Simulation summary

hydroxylated monoclinic HfO2(001), with 7.6 bridging OH per nm², Hf atom (in Cl3Hf; bonded to 3 Cl, and to 3 O of the surface) of the adsorbed product of the step O-H* + HfCl4 → O-HfCl3* + HCl, coverage 0.95 per nm² / HSE06 ΔSCF on r2SCAN+rVV10 geometries (remark: its lab check passed, but had no case like this; its calibration, in a metal, may not carry over; the product may have lower forms; less sure for a transition metal in a compound) / Hf 4f7/2 BE (vs. E_vac of the adsorbate-free surface, one-point calibration to experiment): 21.95 eV
α-cristobalite SiO2(101) with 4.9 single silanols per nm², Hf atom (in ClH2HfO2; bonded to 2 O and Cl, and to 2 O of the surface) of the adsorbed product of the step O-HfCl2(OH)* + H2O → O-HfCl(OH)2* + HCl (earlier: HfCl4 binds at O-H and loses Cl as HCl, then H2O replaces the grafted group's Cl with OH, releasing HCl), coverage 0.61 per nm² / PBEsol ΔSCF on r2SCAN+rVV10 geometries (remark: its lab check passed, but had no case like this; its calibration, in a metal, may not carry over; the product may have lower forms; less sure for a transition metal in a compound) / Hf 4f7/2 BE (vs. E_vac of the adsorbate-free surface, one-point calibration to experiment): 22.75 eV